Calculated properties

Calculations on Ag5Al3 (P4/mmm) with HSE06 (remark: doubtful: it includes the strain energy of another functional's geometry) yield a formation energy of 0.0 eV/atom.

With r2SCAN+SOC, we obtain for TaNbCu3Al3 (P4mm) a formation energy of -0.1 eV/atom.

With RPA@r2SCAN, we obtain for TiMoNiAu (P4mm) a formation energy of -0.1 eV/atom.

Calculations on BaLa2O4 (Cmcm) with PBEsol yield a formation energy of -3.2 eV/atom.

With HSE06, we obtain for V2MoN3 (R32) a formation energy of -1.0 eV/atom.

Measurements on LuH2 (Fm-3m) find a formation enthalpy of -49.5 kcal/mol (from dissociation pressures). Calculations on cubic LuH2 with r2SCAN yield a formation energy of -0.8 eV/atom.

With PET-OMAD-S+D3(BJ) (machine-learned potential), we obtain for Mg2Hg3Zn3Se8 (P3m1) a formation energy of -0.5 eV/atom.

In the lab, Na2ZnO2 (phase not stated) shows a formation enthalpy of -188 kcal/mol (298 K). With SevenNet-0 (machine-learned potential), we obtain for Na2ZnO2 (Ibam) a formation energy of -1.4 eV/atom.

Calculations on Mg3ZnSTe3 (R3m) with mBEEF yield a formation energy of -1.0 eV/atom.

With PET-OMAD-S (machine-learned potential), we obtain for GaAu2Sb (R-3m) (remark: doubtful: it relaxed to a cell whose proportions differ from the given one's by over 8%) a formation energy of -0.1 eV/atom.

Calculations on BePb2SnTe4 (P2/m) with r2SCAN yield a formation energy of -0.2 eV/atom.

Calculations on MgHg3ZnTe5 (R3m) with r2SCAN yield a formation energy of -0.4 eV/atom.

With r2SCAN, we obtain for InGa2Sb3 (Pmm2) a formation energy of -0.2 eV/atom.

Calculations on ordered ZnS0.875Se0.125 (P3m1) with r2SCAN+rVV10 yield a formation energy of -1.0 eV/atom.

With r2SCAN+D3(BJ)-ATM, we obtain for AgTaO3 (R-3c) a formation energy of -2.2 eV/atom.

With r2SCAN, we obtain for Mg2Zn2S3Se (Pm) a formation energy of -1.3 eV/atom.

With r2SCAN+D3(BJ), we obtain for Be2Si (Fm-3m) a formation energy of 0.3 eV/atom.

Calculations on Mg2CdZnTe3Se (Pmm2) with vdW-DF3-opt1 yield a formation energy of -0.7 eV/atom.

Calculations on Mg6Zn2N (P4/mmm) with HSE06 yield a formation energy of -0.2 eV/atom.

Calculations on LuGaO3 (R32) with r2SCAN yield a formation energy of -2.8 eV/atom.

Calculations on RbAgO2 (Pmmm) with SCAN yield a formation energy of -0.8 eV/atom.

With r2SCAN, we obtain for In2Ga2AsSbP2 (Pm) a formation energy of -0.3 eV/atom.

Calculations on Cs2AuAs (Cmcm) with MACE-MPA-0 (machine-learned potential) (remark: doubtful: it relaxed to a cell whose proportions differ from the given one's by over 8%) yield a formation energy of -0.5 eV/atom.

With TPSS, we obtain for LaYAgAl (P4mm) (remark: doubtful: it includes the strain energy of another functional's geometry) a formation energy of -0.3 eV/atom.

With LDA, we obtain for HfTi4Mn (C2/m) (remark: doubtful: it includes the strain energy of another functional's geometry) a formation energy of -0.1 eV/atom.

With PBEsol, we obtain for Zn2PbSeS3 (Cm) a formation energy of -0.4 eV/atom.

With r2SCAN+SOC, we obtain for Ti3Te2Se (R32) a formation energy of -0.9 eV/atom.

With MACE-MPA-0 (machine-learned potential), we obtain for HfW2MoSi4 (Pm) a formation energy of -0.2 eV/atom.

With LDA, we obtain for MgZn3Se2Te2 (Cm) a formation energy of -0.5 eV/atom.

With HSE06, we obtain for HfNbSe3Te (P3m1) (remark: doubtful: it includes the strain energy of another functional's geometry) a formation energy of -1.0 eV/atom.

With r2SCAN+SOC, we obtain for Ti3N (P6322) a formation energy of -1.1 eV/atom.

Calculations on SrCa2I6 (P-6) with PBEsol yield a formation energy of -1.8 eV/atom.